Simulation summary

crystal & symmetry & system & theory & mean of the two principal surface stresses (tension positive) [N/m] \\
\hline
ordered Cd0.25Zn0.75Se(114) surface & P-4m2, No. 115 & CdZn3Se4-terminated, with CdZn3Se4 beneath & r²SCAN+rVV10 & 0.4 \\
Mo2C(010) surface & Pnnm, No. 58 & Mo-terminated, with C beneath & r2SCAN & 2.4 \\
MgB7 & Imma & (011) surface, ending in 2 B over MgB2 & r2SCAN & 1.7 \\
Co2TbB2(101) surface & I4/mmm, No. 139 & B-terminated, with Co beneath & r2SCAN & 1.1 \\
Rh2TiAl & I4/mmm & (112) surface, ending in Rh2TiAl over Rh2TiAl & r2SCAN & 2.3 \\
Nb2Zr2C3(20-1) surface & C2/m, No. 12 & Zr-terminated, with C beneath & r2SCAN & -1.3 \\
AuCu3-type Sn3Yb(100) surface & - & terminated by a half-occupied layer of Sn, with YbSn beneath & r2SCAN & 0.7 \\
CuTi2(101) surface & I4/mmm, No. 139 & terminated by a half-occupied layer of Cu, with Ti beneath & r2SCAN & 2.5 \\
beta-V2O5(10-2) surface & P2_1/m, No. 11 & terminated by a half-occupied layer of O, with O (out of VO), O, V, V (out of VO), a half-occupied layer of O and O beneath & r²SCAN+rVV10 & 0.5 \\
SmMn2Si2 & I4/mmm & (001) surface, ending in half a plane of Sm over Si & r2SCAN & 1.2 \\
Sc6Se2S3(10-1) surface & C2/m, No. 12 & Sc6Se2S3-terminated, with Sc6Se2S3 beneath & r2SCAN & 2.0 \\
V2NiTe2O10(101) surface & P-1, No. 2 & O-terminated, with a half-occupied layer of Te and O beneath & r²SCAN+U & -0.2 \\
Zn2Ag2F7(110) surface & Fd-3m, No. 227 & terminated by a half-occupied layer of F, with a half-occupied layer of AgZn, a half-occupied layer of F and AgZnF3 beneath & r2SCAN & 1.4 \\
Al4Zr2C5(01-15) surface & R-3m, No. 166 & Al-terminated, with 2 C beneath & r2SCAN & 0.9 \\
Ba3N & P63/mcm & (21-30) surface, ending in half a plane of N over Ba & r²SCAN+rVV10 & -0.1 \\
Zr3Hf2ScN6(131) surface & C2/m, No. 12 & Zr3Hf2ScN6-terminated, with Zr3Hf2ScN6 beneath & r2SCAN & 3.8 \\